thermal ALD of PtSi on Si-terminated PtSi(011) (axes b < a < c) from Pt(CH3)3Cp, then SiH3N(CH3)2, doses: 10 Pa for 2 s then 100 Pa for 10 s, with 5 s purges
functional: a mean-field microkinetic model on optB88-vdW//rev-vdW-DF2 (worse than guessing on published processes)
remark: this model missed its lab check; the model has no sink for the precursor's carbon, so any that stays limits growth; saturation is unsure, as dense layers rebuild the surface; no growth of PtSi, with solid SiC favoured; that may be false, as this functional puts deposition too far uphill
net growth per cycle (GPC) of Pt at 100 °C: 0.00 atoms/nm²
net growth per cycle (GPC) of Si at 100 °C: 0.00 atoms/nm²
net growth per cycle (GPC) of Pt at 200 °C: 0.00 atoms/nm²
net growth per cycle (GPC) of Si at 200 °C: 0.00 atoms/nm²